| compound | case | method | remark | optical permittivity perpendicular to c | optical permittivity along c |
|---|---|---|---|---|---|
| La-doped wurtzite Al₀.₇₅Sc₀.₂₅N with La on 16.7% of cation sites | (0001) epitaxial film, 0% biaxial strain, alloy modeled by one Al₂₈Sc₁₂La₈N₄₈ SQS | DFT (r2SCAN) | the same calculation in r2SCAN+rVV10 missed its lab check | 5.65 | 5.76 |
| wurtzite-structure GaN containing 8.33 at.% calcium and 8.33 at.% titanium relative to total cations | (0001) epitaxial film, +2% biaxial strain, alloy modeled by one Ga₄₀Ca₄Ti₄N₄₈ SQS | DFT (r2SCAN) | the same calculation in r2SCAN+rVV10 missed its lab check | 5.90 | 6.03 |
| wurtzite Al₀.₆₇Sc₀.₃₃N co-doped with Hf on 2.08% of cation sites and C on 2.08% of anion sites | fully relaxed, single Al₃₁Sc₁₆HfCN₄₇ SQS | r2SCAN+rVV10 | this method missed its lab check | 5.11 | 5.39 |
| B4-type GaN with 33.3% of its cation sites occupied by Sc, columnar dopant ordering along the c axis | Ga₃₂Sc₁₆N₄₈ supercell, cell shape and volume relaxed to zero stress | DFT (r2SCAN) | the same calculation in r2SCAN+rVV10 missed its lab check | 5.76 | 5.83 |
| wurtzite-structure GaN containing 16.7 at.% magnesium and 16.7 at.% hafnium relative to total cations | (0001) epitaxial film, +2% biaxial strain, alloy modeled by one Ga₃₂Mg₈Hf₈N₄₈ SQS | DFT (PBEsol) | the same calculation in r2SCAN+rVV10 missed its lab check | 6.19 | 6.41 |
| Yb-doped wurtzite AlN with Yb on 25% of cation sites | fully relaxed, single Al₃₆Yb₁₂N₄₈ SQS | r2SCAN+rVV10 | this method missed its lab check | 4.83 | 4.98 |
| charge-compensated wurtzite Al₀.₇₅Sc₀.₂₅N with 4.17% of the cation sites and 4.17% of the N sites vacant | fully relaxed, single Al₃₄Sc₁₂N₄₆ SQS | DFT (r2SCAN) | the same calculation in r2SCAN+rVV10 missed its lab check | 4.78 | 4.94 |
| Lu-doped wurtzite AlN with Lu on 8.33% of cation sites | (0001) epitaxial film, -3% biaxial strain, alloy modeled by one Al₄₄Lu₄N₄₈ SQS | DFT (LDA) | the same calculation in r2SCAN+rVV10 missed its lab check | 4.69 | 4.94 |
| Sc-doped wurtzite AlN with Sc on 41.7% of cation sites | (0001) epitaxial film, 0% biaxial strain, alloy modeled by one Al₂₈Sc₂₀N₄₈ SQS | DFT (LDA) | the same calculation in r2SCAN+rVV10 missed its lab check | 5.58 | 5.94 |
| wurtzite-structure Al₀.₇₅Sc₀.₂₅N containing 8.33 at.% magnesium and 8.33 at.% titanium relative to total cations | fully relaxed, single Al₂₈Sc₁₂Ti₄Mg₄N₄₈ SQS | DFT (r2SCAN) | the same calculation in r2SCAN+rVV10 missed its lab check | 5.12 | 5.46 |
| wurtzite AlN with B on 8.33% of the cation sites | (0001) film at -2% biaxial strain, one quasi-random Al44B4N48 cell | DFT (LDA) | the same calculation in r2SCAN+rVV10 missed its lab check | 4.48 | 4.75 |
| GaN in the wurtzite structure | (0001) film, equibiaxial strain -3% (tensile positive) | DFT (PBEsol) | the same calculation in r2SCAN+rVV10 missed its lab check | 5.60 | 6.05 |
| wurtzite-structure GaN containing 6.25 at.% magnesium and 2.08 at.% tungsten relative to total cations | fully relaxed, single Ga₄₄Mg₃WN₄₈ SQS | DFT (PBEsol) | the same calculation in r2SCAN+rVV10 missed its lab check | 5.97 | 6.23 |
| wurtzite AlN with Mg on 8.33% of the cation sites and Zr on 8.33% of the cation sites | (0001) film at +2% biaxial strain, one quasi-random Al40Mg4Zr4N48 cell | DFT (r2SCAN) | the same calculation in r2SCAN+rVV10 missed its lab check | 4.60 | 4.82 |
| wurtzite-structure GaN containing 12.5 at.% beryllium and 12.5 at.% titanium relative to total cations | fully relaxed, single Ga₃₆Be₆Ti₆N₄₈ SQS | DFT (PBEsol) | the same calculation in r2SCAN+rVV10 missed its lab check | 6.32 | 6.66 |
| Ca-doped wurtzite Zn₀.₆₇Mg₀.₃₃O with Ca on 4.17% of cation sites | fully relaxed, single Zn₃₀Mg₁₆Ca₂O₄₈ SQS | DFT (PBEsol) | the same calculation in r2SCAN+rVV10 missed its lab check | 4.03 | 4.12 |
| In-doped wurtzite Al₀.₆₇Sc₀.₃₃N with In on 4.17% of cation sites | fully relaxed, single Al₃₀Sc₁₆In₂N₄₈ SQS | r2SCAN+rVV10 | this method missed its lab check | 5.05 | 5.31 |
| Dy-doped wurtzite AlN with Dy on 33.3% of cation sites | fully relaxed, single Al₃₂Dy₁₆N₄₈ SQS | DFT (LDA) | the same calculation in r2SCAN+rVV10 missed its lab check | 5.72 | 5.81 |
| wurtzite-structure AlN containing 25 at.% zinc and 12.5 at.% tantalum relative to total cations | fully relaxed, single Al₃₀Zn₁₂Ta₆N₄₈ SQS | r2SCAN+rVV10 | this method missed its lab check | 5.18 | 5.59 |
| Si-doped wurtzite Al₀.₇₅Sc₀.₂₅N with Si on 6.25% of cation sites and charge-compensating vacancies on 2.08% of cation sites | (0001) epitaxial film, 0% biaxial strain, alloy modeled by one Al₃₂Sc₁₂Si₃N₄₈ SQS | r2SCAN+rVV10 | this method missed its lab check | 4.80 | 5.02 |
| Sc-doped wurtzite GaN with Sc on 50% of cation sites | (0001) epitaxial film, -2% biaxial strain, alloy modeled by one Ga₂₄Sc₂₄N₄₈ SQS | DFT (r2SCAN) | the same calculation in r2SCAN+rVV10 missed its lab check | 5.80 | 6.01 |
| wurtzite Al0.75Sc0.25N with Zn on 12.5% of the cation sites and compensating vacancies on 4.17% of the N sites | stress-free, one quasi-random Al30Sc12Zn6N46 cell | r2SCAN+rVV10 | this method missed its lab check | 5.12 | 5.40 |
| wurtzite GaN with Ca on 16.7% of the cation sites and Ti on 16.7% of the cation sites | (0001) film at 0% biaxial strain, one quasi-random Ga32Ca8Ti8N48 cell | r2SCAN+rVV10 | this method missed its lab check | 6.03 | 6.17 |
| Y-doped wurtzite Al₀.₇₅Sc₀.₂₅N with Y on 16.7% of cation sites | (0001) epitaxial film, +1% biaxial strain, alloy modeled by one Al₂₈Sc₁₂Y₈N₄₈ SQS | DFT (PBEsol) | the same calculation in r2SCAN+rVV10 missed its lab check | 5.74 | 6.02 |